DFT results

Within BEEF-vdW, V5CuC2 (Immm) is found to have an E_form of -0.3 eV atom⁻¹.
LiO2Ta (P-6m2) was studied in WC (remark: doubtful: it includes the strain energy of another functional's geometry), where its E_form equals -1.8 eV atom⁻¹.
Within PBEsol, CdHg2MgSe4 (R3m) (R3m order with 10% unlike pairs) is found to have an E_form of -0.5 eV atom⁻¹.
Within HSE06, AlIn2PSb2 (F222) (remark: doubtful: it includes the strain energy of another functional's geometry) is found to have an E_form of 0.1 eV atom⁻¹.
La2O6PbZr (R3) was studied in r2SCAN, where its E_form equals -3.2 eV atom⁻¹.
Co3Ni4Pd (P2/m) was studied in r2SCAN (remark: doubtful: it includes the strain energy of another functional's geometry), where its E_form equals 0.0 eV atom⁻¹.
Within PBEsol, Co7Ni (I4/mmm) (remark: doubtful: it relaxed to a cell whose proportions differ from the given one's by over 8%) is found to have an E_form of 0.1 eV atom⁻¹.
Within r2SCAN, ORbS2V2 (P4/mmm) is found to have an E_form of -1.8 eV atom⁻¹.